RPBE run on telluropalladinite (Pd9Te4), (001) slab (remark: on (001), next to Pd) finished: RPBE activation energy for O2* dissociation = 0.805 eV, dissociative adsorption barrier of gas-phase O2 (RPBE) = 0.56 eV, final-state energy EFS for O2 dissociation (adjacent fragments, RPBE) = -0.25 eV, O2 dissociation TS energy (RPBE) = 0.56 eV
RPBE run on L11 PtCu (0001) surface (#166) (remark: on the Cu side of (0001), next to Cu) finished: RPBE activation energy for O2* dissociation = 0.17 eV, O2 dissociation TS energy (RPBE) = -0.445 eV, final-state energy EFS for O2 dissociation (adjacent fragments, RPBE) = -2.09 eV
RPBE run on Pd3Ag5 (Cmmm), (221) surface (remark: on (221), next to Ag and Pd) finished: RPBE activation energy for O2* dissociation = 1.05 eV, dissociative adsorption barrier of gas-phase O2 (RPBE) = 0.74 eV, final-state energy EFS for O2 dissociation (adjacent fragments, RPBE) = -0.20 eV, O2 dissociation TS energy (RPBE) = 0.742 eV
RPBE run on MnPd2 (131) surface (#65) (remark: on (131), next to Mn and Pd) finished: RPBE activation energy for O2* dissociation = 0.087 eV, final-state energy EFS for O2 dissociation (adjacent fragments, RPBE) = -2.81 eV